* Hg2LiSi2 [P4/mbm]: MACE-MPA-0 (machine-learned potential) formation energy 0.23 eV/atom